formula; case; functional; result
AlMe2Cl adsorbed on β-Si3N4(0001) with 6.0 F and 6.0 NH per nm²; molecular adsorbate, areal density 0.67 nm⁻²; r²SCAN+rVV10; "shortest Al-F bond length between adsorbate and surface 1.97 Å; smallest H-acceptor separation among surface-donated N-H···Cl hydrogen bonds 2.59 Å; largest change in Al-Cl bond length on adsorption 0.059 Å"
AlMe2Cl adsorbed on AlN(10-10), with one F on each top Al and one H on each top N; coverage 1.08 per nm², intact; r²SCAN+rVV10; "shortest Al-F bond length between adsorbate and surface 1.94 Å; smallest H-acceptor separation among surface-donated N-H···Cl hydrogen bonds 2.46 Å; largest change in Al-Cl bond length on adsorption 0.073 Å; largest change in Al-C bond length on adsorption 0.015 Å"